Q: What does PBEsol give for a (100)-oriented surface of H2KN (P21212) (9.2-Å-thick slab)?
A: The electron affinity is 1.32 eV.

Q: What does HSE06 give for V_Sb^{0} in FSbSrZn (P4/nmm) (relative to the pure elements, supercell of 32 atoms) (remark: doubtful: it includes the strain energy of another functional's geometry)?
A: The formation enthalpy is 1.96 eV.

Q: What does PBEsol give for a (110)-oriented surface of GaNbO4 (gallium niobate) (I41md) (9.3-Å-thick slab)?
A: The ionization potential is 7.91 eV.

Q: What does HSE06 give for Y8SiAs4S3 (R-3m)?
A: The electronic density of states near the Fermi level (within about 0.4 eV) is 0.199 states/eV per atom.

Q: What does WC give for V_Ru^{0} (site 3 of 4) in Co2NbRu4Ta (Pmm2) (relative to the pure elements, supercell of 32 atoms) (remark: doubtful: it includes the strain energy of another functional's geometry)?
A: The formation enthalpy is 2.59 eV.

Task: estimate the r²SCAN result for Cu_Zn (site 2 of 3) in Au3Ba2SnZn4 (C222) (1 out of 12).
Answer: cell length a 6.518 Å, cell length b 6.545 Å, c 10.83 Å, avg. dopant–NN distance (4 neighbors) 2.646 Å and lattice volume change on a per-atom basis -0.562 %

Task: estimate the r²SCAN+SOC result for In substituting for Al (site 1 of 3) in TiAl5 (C2/m) (1 in 30) (remark: doubtful: it includes the strain energy of another functional's geometry).
Answer: substitutional energy 0.79 eV

Q: What does PBEsol give for WRu2Si (P4/mmm)?
A: The softest optical mode frequency at q = 0 (negative if unstable) is 137.9 cm^-1.